Computed values

r2SCAN predicts that Pd on Cu's site in amorphous Cu50Ta50 (mean over sites) (remark: this method missed its lab check; a learned potential made the glass; only 2 sites gave a value; sites were chosen for an easy hop of the host's atom) has an activation energy of the vacancy hop relative to Cu's own (barrier difference less binding) of -0.12 eV.